Simulation summary

The initial uptake of tetrakis(dimethylamido)hafnium after the inhibitor pyridine (100 Pa; a full layer wherever it stays) on bare TiN(100) vs. a-HfO2, σ(OH) = 6.7 nm⁻² (precursor at 10 Pa) was studied in transition-state theory on r²SCAN+rVV10 (no better than guessing on published processes) (remark: this method missed its lab check on sticking probabilities; first steps on ideal surfaces, not a film's selectivity; one patch of a glass that a learned potential made; this approach missed its lab check on selectivity; uptake on TiN(100) may be too low), where its log₁₀ of the uptake selectivity ratio, TiN(100) over HfO2, at 150 °C equals -70.9, its log₁₀ of the uptake selectivity ratio, TiN(100) over HfO2, at 250 °C equals -59.5 and its log₁₀ of the uptake selectivity ratio, TiN(100) over HfO2, at 350 °C equals -51.8.